[PET-OMAD-S (machine-learned potential)] hexagonal PdCu3Ga3 in P63/m: single-crystal elastic constant C44 = 45.51 GPa, isotropic Poisson ratio (VRH) = 0.365, aggregate compressional wave velocity VP = 4.247 km/s, vt (polycrystal) = 1.958 km/s, Debye temperature from elastic constants = 277.3 K
[PET-OMat-S (machine-learned potential)] TaCo8 in I4/mmm: single-crystal elastic constant C44 = 122.7 GPa, isotropic Poisson ratio (VRH) = 0.303, aggregate compressional wave velocity VP = 5.364 km/s, vt (polycrystal) = 2.853 km/s, Debye temperature from elastic constants = 420.5 K
[PET-OMat-S (machine-learned potential)] rhombohedral CoPt2Cu in R3m: single-crystal elastic constant C44 = 59.37 GPa, isotropic Poisson ratio (VRH) = 0.322, aggregate compressional wave velocity VP = 4.463 km/s, vt (polycrystal) = 2.288 km/s, Debye temperature from elastic constants = 318.1 K
[PET-OMAD-S (machine-learned potential)] hexagonal Y3IrPd2Al3 in P-62m: single-crystal elastic constant C44 = 42.88 GPa, isotropic Poisson ratio (VRH) = 0.372, aggregate compressional wave velocity VP = 4.373 km/s, vt (polycrystal) = 1.971 km/s, Debye temperature from elastic constants = 247.2 K
[MACE-MPA-0 (machine-learned potential)] tetragonal TiGeO4 in I41/a: single-crystal elastic constant C44 = 13.03 GPa, isotropic Poisson ratio (VRH) = 0.385
[PET-OMat-S+D3(BJ) (machine-learned potential)] Bi2STeCl2 in P3m1: single-crystal elastic constant C44 = 9.09 GPa, isotropic Poisson ratio (VRH) = 0.277
[PET-OMat-S (machine-learned potential)] tetragonal ordered Hg0.4Zn0.6S0.8Se0.2 in I-4m2: single-crystal elastic constant C44 = 34.90 GPa, isotropic Poisson ratio (VRH) = 0.311, aggregate compressional wave velocity VP = 3.999 km/s, vt (polycrystal) = 2.096 km/s, Debye temperature from elastic constants = 244.0 K
[MACE-MPA-0 (machine-learned potential)] CdSnSb2 in I-42d: single-crystal elastic constant C44 = 15.66 GPa, isotropic Poisson ratio (VRH) = 0.368, aggregate compressional wave velocity VP = 3.175 km/s, vt (polycrystal) = 1.452 km/s, Debye temperature from elastic constants = 147.7 K